Simulation summary

beta-Sn3N4 (P63/m), (0001) surface, 8.7 Å film
functional: PET-OMAD-S (machine-learned potential)
specific surface energy: 1.67 J/m^2